Calculated properties

Crystal	Symmetry	Theory	Result
SrLa4Y3Se8	R-3m	r2SCAN+rVV10	product of resistivity and electron mean free path along the least favourable axis 17.4 ×10⁻¹⁶ Ω m²
rhombohedral AsScSeY	R3m, rhombohedral	DFT (r2SCAN)	product of resistivity and electron mean free path along the least favourable axis 61.8 ×10⁻¹⁶ Ω m²
tetragonal CaPd4Sr2Zn3	P-4m2, tetragonal	DFT (r2SCAN)	product of resistivity and electron mean free path along the least favourable axis 23.4 ×10⁻¹⁶ Ω m²
orthorhombic BiIn2Te3	Immm, orthorhombic	r2SCAN+rVV10	product of resistivity and electron mean free path along the least favourable axis 22.0 ×10⁻¹⁶ Ω m²
rhombohedral AgPd4Sc3	R-3m, rhombohedral	DFT (r2SCAN)	product of resistivity and electron mean free path along the least favourable axis 11.1 ×10⁻¹⁶ Ω m²
rhombohedral Ca2IrZn	R3m, rhombohedral	r2SCAN+rVV10	product of resistivity and electron mean free path along the least favourable axis 18.1 ×10⁻¹⁶ Ω m²
monoclinic ordered Y2In0.5Ga0.5	P2_1/m, monoclinic	DFT (r2SCAN)	product of resistivity and electron mean free path along the least favourable axis 86.9 ×10⁻¹⁶ Ω m²; transport spin polarization Pt -3 %
monoclinic Ag4Ca3Zn2	C2/m, monoclinic	DFT (r2SCAN)	product of resistivity and electron mean free path along the least favourable axis 22.1 ×10⁻¹⁶ Ω m²
monoclinic C3In3Sc4Y2	C2/c, monoclinic	DFT (r2SCAN)	product of resistivity and electron mean free path along the least favourable axis 104 ×10⁻¹⁶ Ω m²
tetragonal CaF8LuNa2	I-4m2, tetragonal	DFT (r2SCAN)	product of resistivity and electron mean free path along the least favourable axis 55.0 ×10⁻¹⁶ Ω m²; transport spin polarization Pt -100 %
orthorhombic Cu5GaNi6	Immm, orthorhombic	DFT (r2SCAN)	product of resistivity and electron mean free path along the least favourable axis 10.8 ×10⁻¹⁶ Ω m²
Ni5Pt2Ga2	C2/m	DFT (r2SCAN)	product of resistivity and electron mean free path along the least favourable axis 14.6 ×10⁻¹⁶ Ω m²; transport spin polarization Pt 52 %
tetragonal AlPt2Zn	I4/mmm, tetragonal	DFT (r2SCAN)	product of resistivity and electron mean free path along the least favourable axis 16.8 ×10⁻¹⁶ Ω m²
Ca2AgSb	P4/mmm	r2SCAN+rVV10	product of resistivity and electron mean free path along the least favourable axis 43.4 ×10⁻¹⁶ Ω m²
tetragonal GeNbNi	I4/mmm, tetragonal	DFT (r2SCAN)	product of resistivity and electron mean free path along the least favourable axis 33.1 ×10⁻¹⁶ Ω m²
hexagonal RhSnTb	P-62m, hexagonal	DFT (r2SCAN)	product of resistivity and electron mean free path along the least favourable axis 26.4 ×10⁻¹⁶ Ω m²